According to PBEsol+D3(BJ), Ga2InAg3O6 (space group C2/m) (remark: doubtful: it includes the strain energy of another functional's geometry) has a ΔE_mix vs. R-3m AgInO2 and R-3m AgGaO2 of 11.45 meV atom⁻¹.
At the WC level, GaIn2Ag3O6 (space group C2/m) (remark: doubtful: it includes the strain energy of another functional's geometry) shows a ΔE_mix vs. R-3m AgInO2 and R-3m AgGaO2 of 11.17 meV atom⁻¹.